Simulation summary

Compound, Case, Method, Remark, Configuration coordinate displacement ΔQ for the +2/+1 transition [amu^½ Å], "max. atomic displacement, +2/+1 [Å]"
beta-Si₃N₄, "silicon-on-nitrogen antisite complexed with hydrogen in an interstitial position (Si_N–Hᵢ), on the N site with 3 Si neighbours at a mean 1.73 Å, net spin 0 μB at charge +2 and 1 μB at charge +1, in a metastable form at charge +1", DD-r2SCAN, one charge is never the lowest (negative U); the pair isn't bound at some charges, 2.26, 0.34